Task: estimate the rigid-ion Morse (force field) result for tetragonal SrTiO3 (I4/mcm).
Answer: total energy with respect to the P4/mbm structure 0.00 meV atom⁻¹

Q: What does AM05 give for Sr2ZrSnO6 (I4/m, no. 87) (remark: doubtful: it includes the strain energy of another functional's geometry)?
A: The total energy with respect to the P4/mbm structure is -9.88 meV atom⁻¹.

Q: What does GGA-PBE give for strontium hafnium oxide (Cmcm, no. 63) (remark: doubtful: it includes the strain energy of another functional's geometry)?
A: The total energy with respect to the P4/mbm structure is -7.25 meV atom⁻¹.